Computed values

Ge2SnF8, neutral vacant F site (site 1 of 3) in a sheet, supercell of 33 atoms by r2SCAN+rVV10 (remark: doubtful) -> ionization energy 6.14 eV
monoclinic Al2Ge2O7(010) surface (P2_1/c), film 9.6 angstroms in thickness by TASK -> ionization energy 8.12 eV
monoclinic CuB2C8N8 (copper(II) tetracyanoborate) (C2/m), 2D sheet, layer count 1 by r2SCAN+D3(BJ) -> ionization energy 9.01 eV
Mg2GeSiO6 (P21/c), (010) surface, 10.1 Å film by DFT (LDA) -> ionization energy 6.56 eV
cubic Rb2OsF6(110) surface (Fm-3m), film 12.2 angstroms in thickness by HSE12 (remark: doubtful: this k-mesh is coarse for a metal) -> ionization energy 6.32 eV
tetragonal Ag2HgBr4 (silver tetrabromomercurate) (I-42m), (101) surface, film 5.4 angstroms in thickness by TASK -> ionization energy 6.67 eV
TiS3, neutral Ti-on-S antisite (3-fold site) in a sheet, 32-atom cell by HSE12s -> ionization energy 5.20 eV
half-Heusler ZrPdGe(110) surface, film 10.8 angstroms in thickness by hybrid DFT (HSE06) -> ionization energy 4.06 eV
trigonal Cd3S2Te(11-20) surface (P3m1), film 6.4 angstroms in thickness by HISS+SOC -> ionization energy 6.24 eV
LiAlP2S6, Se substituting for P in a sheet, 1 in 8 by MS0 (remark: doubtful) -> ionization energy 5.84 eV
trigonal RbCdInCl6(11-20) surface (P312), film 13.3 angstroms in thickness by hybrid DFT (HSE06) -> ionization energy 8.33 eV
ScInZnSe3 (P21/m), (010) surface, 7.8 Å film by hybrid DFT (HSE06) -> ionization energy 5.20 eV
LiH2N, 2D sheet by hybrid DFT (HSE06) -> ionization energy 5.26 eV
HfSbTe (Immm), (100) surface, 3.8 Å film by DFT-PBEsol -> ionization energy 4.29 eV
tetragonal Na2TlPS4(100) surface (I-42m), film 3.5 angstroms in thickness by hybrid DFT (HSE06) -> ionization energy 6.14 eV
monoclinic YS2 (yttrium disulfide) (C2/m), (010) surface, film 6.4 angstroms in thickness by DFT (LDA) -> ionization energy 4.79 eV
CaPb2O2Cl2, neutral vacant Cl site in a sheet, supercell of 35 atoms by DFT (r2SCAN) (remark: doubtful) -> ionization energy 3.88 eV
B2CS (I-42d), (110) surface, 8.8 Å film by DFT-PBEsol -> ionization energy 5.03 eV
Zn2GaNO2 (Cmc21), (100) surface, 9.6 Å film by vdW-DF3-opt1 -> ionization energy 5.80 eV
orthorhombic CsAgCl2(001) surface, film 11.1 angstroms in thickness by DFT (LDA) -> ionization energy 5.75 eV
Al3PAs2 (I-4m2), (100) surface, 7.9 Å film by DFT-PBEsol -> ionization energy 5.47 eV
ScOBr, neutral O vacancy in a sheet, 24-atom cell by HSE12 -> ionization energy 5.84 eV
tetragonal Fr4TlBr5(100) surface (I4), film 11.3 angstroms in thickness by DFT (r2SCAN) -> ionization energy 5.52 eV
monoclinic Cs2BaCd2O4(010) surface (C2/m), film 4.0 angstroms in thickness by hybrid DFT (HSE06) -> ionization energy 3.75 eV
monoclinic In3AsS3(010) surface (Cm), film 10.1 angstroms in thickness by HSE03 -> ionization energy 6.15 eV
HgSb2 (I41/amd), (110) surface, 4.1 Å film by DFT (LDA) -> ionization energy 4.40 eV
tetragonal Cs2SnCl2I2(100) surface (I4/mmm), film 13.8 angstroms in thickness by DFT (r2SCAN) -> ionization energy 4.78 eV
T-yttrium niobate(001) surface, film 13.6 angstroms in thickness by HSE12 -> ionization energy 8.68 eV
trigonal Y2CN2O2(11-20) surface (P-3m1), film 3.7 angstroms in thickness by hybrid DFT (HSE06) -> ionization energy 5.97 eV
monoclinic InGa3TeSe3 (Cm), 2D sheet, 2 monolayers by DFT (LDA) (remark: doubtful) -> ionization energy 5.41 eV
tetragonal Rb2AsOF5(100) surface (I4mm), film 8.9 angstroms in thickness by N12 -> ionization energy 6.14 eV
trigonal BaFeO6I(11-20) surface (P312), film 7.9 angstroms in thickness by HSE12s (remark: not the ground state) -> ionization energy 7.01 eV